With DFT (PBEsol), we obtain for gamma-TiCu (-2.4% biaxial strain parallel to (100)) a softest optical mode frequency at q = 0 (negative if unstable) of 181.2 cm-1.
Calculations on H₅NCl₂ [#44] (pressurized to 8 GPa) with HSE06+BSE yield a binding energy E_bind of the lowest momentum-direct exciton of 1.272 eV, an EX (lowest bright state) of 6.496 eV and an index of refraction at 589 nm (excitons included) of 1.806.
Calculations on CsCl-type LaTl [#221] with DFT (PBEsol) yield a bulk modulus B0 of 55 GPa.
Calculations on MgBeZn4Se2Te4 [Cm] with HSE06 hybrid DFT yield a theoretical band gap of 2.48 eV.
Calculations on LaYCuZn [#99] with MACE-MPA-0 (machine-learned potential) yield a heat of formation of -0.26 eV atom⁻¹.
With DFT (PBEsol), we obtain for HfMo₃Zr₂C₂N₄ [#38] a V/N of 11.0 Å3/atom.
With HSE06+D3, we obtain for pentafluorophosphorane [#194] a theoretical Eg (direct) of 10.02 eV.
With DFT (PBEsol), we obtain for ZrMo2O8 [C2/c] (-2% uniaxial strain along [100]) (remark: without LO-TO splitting) a highest optical phonon frequency at Γ of 1009 cm-1.
Calculations on B₂AsSb [#160] with evGW0@r2SCAN yield a theoretical band gap of 1.30 eV.
Calculations on Hf₂FeCoAl₈ [#139] with PET-OMat-S (machine-learned potential) yield a heat of formation of -0.31 eV atom⁻¹.
Calculations on manganese disilicide [#123] with DFT (PBEsol) yield a mean density of states in a window of roughly ±0.2 eV centred on EF of 0.775 states/eV per atom, a mean Fermi velocity ⟨vF⟩ of 2.477 10⁵ m/s, a spin polarization near the Fermi level of -33.10 % and a max. atomic spin moment ms of 0.334 Bohr magnetons.
Calculations on WPt₅ [#155] with DFT (PBEsol) yield a softest optical mode frequency at q = 0 (negative if unstable) of 76.67 cm-1, a ρph(300 K) in the ab plane of 38.34 μΩ·cm, a phonon-limited electrical resistivity ρc at 300 K of 48.62 μΩ·cm, an electron-phonon interaction constant lambda of 0.496 and an average distance an electron travels between collisions at 300 K of 3.581 nm.
Calculations on Ta₃ZrW₂ [#123] (uniaxial strain ∥ [001]: +1%) with HSE06 hybrid DFT (remark: without LO-TO splitting) yield a highest optical phonon frequency at Γ of 192 cm-1.
Calculations on Zn₃Cd₂In₂S₈ [#22] (-2.4% biaxial strain parallel to (001)) with r2SCAN meta-GGA (remark: without LO-TO splitting) yield a highest optical phonon frequency at Γ of 341 cm-1.
With r2SCAN meta-GGA, we obtain for Sc2GaN3 [Immm] a modulus of rigidity (Hill average) of 131.7 GPa, a Young's modulus E in the Hill approximation of 327.9 GPa, a Hill-averaged Poisson ratio of 0.245, a longitudinal wave velocity of the polycrystalline aggregate of 8.706 km/s and an aggregate shear-wave velocity VS of 5.062 km/s.
Calculations on RbLi2F3 [I4/mmm] with HSE06 hybrid DFT yield a theoretical band gap of 9.29 eV.